orthorhombic Ga2B3P5 (Imm2) by PBEsol → bulk modulus 123 GPa